1. Pd13S2 (P-1), (211) surface: RPBE (remark: perhaps lowered by a distortion) γ_surf 0.8 J m-2
2. CoIr₃ (I4/mmm), (111) facet: r2SCAN meta-GGA γ_surf 2.7 J m-2
3. Mg16OS15 (I-43m), (211) surface: r2SCAN meta-GGA (remark: may be polar) γ_surf 1.0 J m-2
4. Ba2GaSnN (P21/m), (10-1) surface: r2SCAN meta-GGA γ_surf 0.6 J m-2